Relaxed structures from a DFT study of the gas-phase protolysis Ti(OH)3I + H2O → Ti(OH)4 + HI

They can include metastable forms and fragments. Learned potentials proposed many of the starting structures.

The reactants' complex (5 H, 1 I, 4 O and 1 Ti atoms, singlet), relaxed in ωB97X-D3(BJ):
11
pbc="F F F"
Ti 0.299 0.298 -0.28
I -0.454 -1.334 -2.225
O 0.71 1.651 -1.349
H 0.525 1.913 -2.255
O 1.847 -0.046 0.555
H 1.88 -0.639 1.315
O -1.032 0.988 0.767
H -1.318 1.901 0.656
O -0.448 -1.493 1.015
H -1.231 -1.072 1.402
H -0.777 -2.167 0.401
